DFT results

- hydroxylated wurtzite ZnO(0001), with 5.6 bridging OH per nm², surface Zn atom (bonded to 3 O, and to Cl of the adsorbate; 1.3 Å below the adsorbate-free surface's top heavy atom) beside the adsorbed product of the step O-SnCl3* + H2O → O-SnCl2(OH)* + HCl (earlier: SnCl4 binds at O-H and loses Cl as HCl), coverage 0.92 per nm²: PBEsol ΔSCF on r2SCAN+rVV10 geometries (remark: its lab check passed, but had no case like this; the slab has an unscreened polarization field; the slab's own field lowers the top's lines by roughly 0.2 eV against the substrate's; the product may have lower forms) ΔE_B(Zn 2p3/2) relative to the substrate line 0.12 eV